DFT results

[PBE] HfTiO4 in I-4m2 (remark: doubtful): me* = 0.79 m_e
[PBEsol] Lu2GaAlO6 in Cm, No. 8: me* = 0.36 m_e
[LDA] CrPS4 in C2/m, No. 12, (001) biaxial strain, ε = -0.75%: me* = 1.34 m_e
[PBE+D3(BJ)+U] orthorhombic ZnSiN2, (001) biaxial strain, ε = +0.5%: me* = 0.34 m_e
[PBEsol] KLiSe2 in P63/mmc: me* = 0.51 m_e
[r2SCAN] Mg4HfSiO8 in C2/m, No. 12, at 16 GPa: me* = 0.51 m_e
[rev-vdW-DF2] ZrPtS4 in P2/m, +1.5% biaxial strain in the (100) plane: me* = 0.44 m_e
[PBE] GeS, 2D slab, using the GeSe cell parameters: me* = 0.31 m_e
[PBEsol+U] CsCuO in I4/mmm: me* = 0.43 m_e
[WC] cubic perovskite KMgF3 in Pm-3m: me* = 0.51 m_e
[rSCAN] VCoSi in F-43m, No. 216: me* = 0.38 m_e
[PBE+D3(BJ)] Ga2B4N3P3 in Amm2, No. 38: me* = 0.57 m_e